Computed values

optB88-vdW gives a two-dimensional structure of MoSSe (remark: doubtful) an E_vac − E_CBM of 4.0 eV.